Simulation summary

According to r²SCAN, an O atom (bonded to 2 In and 2 Ga; 3.81 Å from the defect) at interstitial H (charge +1; as a hydroxyl; nearest metals In at 2.6 Å, Ga at 2.7 Å, In at 2.7 Å, In at 2.8 Å and In at 2.8 Å) in amorphous In-Ga-Zn oxide (In:Ga:Zn = 3:1:1) (remark: not checked against measurements; a learned potential made the glass; without the cell's charged background, about 0.2 eV higher per unit of positive charge; with the core hole its sign may differ) has an O 1s binding energy shift in the initial-state approximation, relative to the O mean in the pristine film of 0.80 eV and an initial-state contribution to the O 1s binding energy shift, referenced to the same atom with no defect present of 0.10 eV.
According to r²SCAN, an O atom (bonded to 2 In and 1 Ga; 3.02 Å from the defect) at an O vacancy (charge +2; the missing O was bonded to 3 In and 1 Ga; nearest metals In at 2.3 Å, Ga at 2.4 Å, In at 2.6 Å, In at 2.8 Å and In at 3.8 Å) in amorphous In-Ga mixed oxide with a molar In-to-Ga ratio of 1:1 (remark: not checked against measurements; a learned potential made the glass; without the cell's charged background, about 0.2 eV higher per unit of positive charge; with the core hole its sign may differ) has an O 1s binding energy shift in the initial-state approximation, relative to the O mean in the pristine film of 0.58 eV and an initial-state contribution to the O 1s binding energy shift, referenced to the same atom with no defect present of 0.39 eV.
According to r²SCAN, an O atom (bonded to 3 In and 2 Ga; 2.93 Å from the defect) at interstitial H (charge +1; as a hydroxyl; nearest metals Ga at 2.6 Å, In at 2.7 Å, In at 2.8 Å, In at 2.8 Å and Ga at 3.1 Å) in amorphous In-Ga mixed oxide with a molar In-to-Ga ratio of 2:1 (remark: not checked against measurements; a learned potential made the glass; without the cell's charged background, about 0.2 eV higher per unit of positive charge; with the core hole its sign may differ) has an O 1s binding energy shift in the initial-state approximation, relative to the O mean in the pristine film of 0.27 eV and an initial-state contribution to the O 1s binding energy shift, referenced to the same atom with no defect present of 0.15 eV.
According to r²SCAN, an O atom (bonded to 1 Ga and 2 Zn; 2.73 Å from the defect) at interstitial H (charge -1; as H on metal; nearest metals Zn at 1.7 Å, Ga at 1.9 Å, Zn at 2.1 Å, Ga at 2.4 Å and Zn at 2.9 Å) in In-Ga-Zn oxide (amorphous, 1:3:6 metal atomic ratio) (remark: not checked against measurements; a learned potential made the glass; usually not the lowest form at this charge; without the cell's charged background, about 0.2 eV higher per unit of positive charge; with the core hole its sign may differ) has an O 1s binding energy shift in the initial-state approximation, relative to the O mean in the pristine film of -0.47 eV and an initial-state contribution to the O 1s binding energy shift, referenced to the same atom with no defect present of 0.07 eV.
According to r²SCAN, an O atom (bonded to 1 In and 3 Zn; 3.02 Å from the defect) at an O vacancy holding one H (charge +1; as H on metal; the missing O was bonded to 1 In and 3 Zn; nearest metals Zn at 2.0 Å, Zn at 2.2 Å, In at 2.6 Å, Zn at 2.7 Å and Zn at 3.2 Å) in amorphous In-Zn oxide (In:Zn = 1:5) (remark: not checked against measurements; a learned potential made the glass; without the cell's charged background, about 0.2 eV higher per unit of positive charge; with the core hole its sign may differ) has an O 1s binding energy shift in the initial-state approximation, relative to the O mean in the pristine film of 0.70 eV and an initial-state contribution to the O 1s binding energy shift, referenced to the same atom with no defect present of 0.23 eV.
At the r²SCAN level, an O atom (bonded to 4 In; 3.23 Å from the defect) at an O vacancy holding two H (charge +2; as one H on metal and a hydroxyl; the missing O was bonded to 1 Ga and 2 Zn; nearest metals Ga at 1.9 Å, Zn at 2.0 Å, Zn at 2.5 Å, Ga at 3.3 Å and Zn at 3.4 Å) in In-Ga-Zn oxide (amorphous, 1:1:2 metal atomic ratio) (remark: not checked against measurements; a learned potential made the glass; without the cell's charged background, about 0.2 eV higher per unit of positive charge; with the core hole its sign may differ) shows an O 1s binding energy shift in the initial-state approximation, relative to the O mean in the pristine film of -0.35 eV and an initial-state contribution to the O 1s binding energy shift, referenced to the same atom with no defect present of 0.15 eV.
At the r²SCAN level, an O atom (bonded to 4 Zn; 3.27 Å from the defect) at an O vacancy (charge +2; the missing O was bonded to 2 Ga and 1 Zn; nearest metals Ga at 1.9 Å, Zn at 2.2 Å, Zn at 3.3 Å, Zn at 3.5 Å and Zn at 3.5 Å) in amorphous Ga-Zn mixed oxide with a molar Ga-to-Zn ratio of 1:5 (remark: not checked against measurements; a learned potential made the glass; includes a lasting rearrangement of the glass; without the cell's charged background, about 0.2 eV higher per unit of positive charge; with the core hole its sign may differ) shows an O 1s binding energy shift in the initial-state approximation, relative to the O mean in the pristine film of 0.22 eV and an initial-state contribution to the O 1s binding energy shift, referenced to the same atom with no defect present of 0.06 eV.
At the r²SCAN level, an O atom (bonded to 3 In; 2.65 Å from the defect) at an O vacancy with one H 2.5 Å away (charge -1; as H on metal; the missing O was bonded to 3 In; the metals nearest to the vacant site are In at 1.7 Å, In at 2.0 Å, In at 2.5 Å, In at 3.3 Å and In at 4.0 Å) in amorphous In2O3 (remark: not checked against measurements; a learned potential made the glass; it may ionize in a larger cell; metals trap two of the electrons, and in HSE06 such forms are almost never as stable as charge +1; without the cell's charged background, about 0.2 eV higher per unit of positive charge; with the core hole its sign may differ) shows an O 1s binding energy shift in the initial-state approximation, relative to the O mean in the pristine film of -0.30 eV and an initial-state contribution to the O 1s binding energy shift, referenced to the same atom with no defect present of 0.31 eV.
According to r²SCAN, an O atom (bonded to 3 In and 1 Zn; 2.79 Å from the defect) at an O vacancy (charge +2; the missing O was bonded to 2 In and 2 Zn; nearest metals In at 2.1 Å, Zn at 2.4 Å, In at 2.5 Å, Zn at 2.7 Å and Zn at 2.9 Å) in In-Ga-Zn oxide (amorphous, 5:1:3 metal atomic ratio) (remark: not checked against measurements; a learned potential made the glass; includes a lasting rearrangement of the glass; without the cell's charged background, about 0.2 eV higher per unit of positive charge; with the core hole its sign may differ) has an O 1s binding energy shift in the initial-state approximation, relative to the O mean in the pristine film of 0.46 eV and an initial-state contribution to the O 1s binding energy shift, referenced to the same atom with no defect present of 0.36 eV.
According to r²SCAN, an O atom (bonded to 1 In and 3 Zn; 2.49 Å from the defect) at interstitial H (charge -1; as a hydroxyl; nearest metals Zn at 2.4 Å, Zn at 2.4 Å, Zn at 2.4 Å, Zn at 2.4 Å and In at 2.5 Å) in amorphous In-Zn mixed oxide with a molar In-to-Zn ratio of 1:2 (remark: not checked against measurements; a learned potential made the glass; it may ionize in a larger cell; metals trap two of the electrons, and in HSE06 such forms are almost never as stable as charge +1; without the cell's charged background, about 0.2 eV higher per unit of positive charge; with the core hole its sign may differ) has an O 1s binding energy shift in the initial-state approximation, relative to the O mean in the pristine film of -0.28 eV and an initial-state contribution to the O 1s binding energy shift, referenced to the same atom with no defect present of -0.10 eV.
At the r²SCAN level, an O atom (bonded to 2 Ga and 1 Zn; 3.54 Å from the defect) at an O vacancy holding one H (charge +1; as H on metal; the missing O was bonded to 2 In and 2 Zn; nearest metals Zn at 2.0 Å, In at 2.1 Å, In at 2.4 Å, Zn at 2.5 Å and Zn at 3.5 Å) in In-Ga-Zn oxide (amorphous, 2:1:3 metal atomic ratio) (remark: not checked against measurements; a learned potential made the glass; without the cell's charged background, about 0.2 eV higher per unit of positive charge; with the core hole its sign may differ) shows an O 1s binding energy shift in the initial-state approximation, relative to the O mean in the pristine film of -0.22 eV and an initial-state contribution to the O 1s binding energy shift, referenced to the same atom with no defect present of 0.03 eV.
At the r²SCAN level, an O atom (bonded to 2 In and 2 Ga; 3.32 Å from the defect) at an O vacancy (charge +2; the missing O was bonded to 1 In and 2 Ga; nearest metals Ga at 2.5 Å, In at 2.7 Å, In at 3.4 Å, Ga at 3.6 Å and Ga at 3.7 Å) in amorphous In-Ga oxide (In:Ga = 1:5) (remark: not checked against measurements; a learned potential made the glass; includes a lasting rearrangement of the glass; without the cell's charged background, about 0.2 eV higher per unit of positive charge; with the core hole its sign may differ) shows an O 1s binding energy shift in the initial-state approximation, relative to the O mean in the pristine film of 0.35 eV and an initial-state contribution to the O 1s binding energy shift, referenced to the same atom with no defect present of -0.53 eV.
At the r²SCAN level, an O atom (bonded to 2 Ga and 2 Zn; 3.87 Å from the defect) at interstitial H (charge +1; as a hydroxyl; nearest metals Ga at 2.3 Å, Ga at 2.6 Å, Ga at 2.7 Å, Ga at 3.1 Å and Ga at 3.3 Å) in amorphous Ga-Zn mixed oxide with a molar Ga-to-Zn ratio of 2:1 (remark: not checked against measurements; a learned potential made the glass; includes a lasting rearrangement of the glass; without the cell's charged background, about 0.2 eV higher per unit of positive charge; with the core hole its sign may differ) shows an O 1s binding energy shift in the initial-state approximation, relative to the O mean in the pristine film of 0.95 eV and an initial-state contribution to the O 1s binding energy shift, referenced to the same atom with no defect present of -0.07 eV.
At the r²SCAN level, an O atom (bonded to 2 In and 1 Ga; 3.93 Å from the defect) at an O vacancy (charge 0; the missing O was bonded to 2 In and 1 Ga; nearest metals In at 1.3 Å, In at 1.9 Å, Ga at 2.6 Å, Zn at 3.1 Å and In at 3.9 Å) in In-Ga-Zn oxide (amorphous, 4:1:1 metal atomic ratio) (remark: not checked against measurements; a learned potential made the glass; with the core hole its sign may differ) shows an O 1s binding energy shift in the initial-state approximation, relative to the O mean in the pristine film of -0.09 eV and an initial-state contribution to the O 1s binding energy shift, referenced to the same atom with no defect present of -0.09 eV.
According to r²SCAN, an O atom (bonded to 2 In and 2 Zn; 2.65 Å from the defect) at an O vacancy (charge +2; the missing O was bonded to 3 In and 1 Zn; nearest metals In at 2.3 Å, In at 2.3 Å, Zn at 2.5 Å, In at 2.5 Å and Ga at 3.4 Å) in In-Ga-Zn oxide (amorphous, 3:2:1 metal atomic ratio) (remark: not checked against measurements; a learned potential made the glass; includes a lasting rearrangement of the glass; without the cell's charged background, about 0.2 eV higher per unit of positive charge; with the core hole its sign may differ) has an O 1s binding energy shift in the initial-state approximation, relative to the O mean in the pristine film of 0.28 eV and an initial-state contribution to the O 1s binding energy shift, referenced to the same atom with no defect present of 0.24 eV.
At the r²SCAN level, an O atom (bonded to 3 Ga; 2.71 Å from the defect) at an O vacancy with two H 3.5 and 4.1 Å away (charge 0; as two H on metals; the missing O was bonded to 1 In and 2 Ga; the metals nearest to the vacant site are Ga at 2.0 Å, In at 2.0 Å, Ga at 2.3 Å, In at 3.0 Å and In at 3.5 Å) in amorphous In-Ga mixed oxide with a molar In-to-Ga ratio of 1:2 (remark: not checked against measurements; a learned potential made the glass; with the core hole its sign may differ) shows an O 1s binding energy shift in the initial-state approximation, relative to the O mean in the pristine film of -0.19 eV and an initial-state contribution to the O 1s binding energy shift, referenced to the same atom with no defect present of -0.21 eV.